Computed values

| crystal | functional | shortest N-Ni distance (adsorbate N, surface Ni) [angstrom] | shortest Si-Ni distance (adsorbate Si, surface Ni) [angstrom] | shortest H-Ni distance (adsorbate H, surface Ni) [angstrom] | d_max(C-N) within the adsorbate [angstrom] | C–C bond length in the adsorbate [angstrom] | N–Si bond length in the adsorbate [angstrom] |
|---|---|---|---|---|---|---|---|
| SiH2N(C(CH3)(NCH3))(CH3) adsorbed on Ni(111) | rev-vdW-DF2 | 1.96 | 2.16 | 1.60 | 1.48 | 1.50 | 1.89 |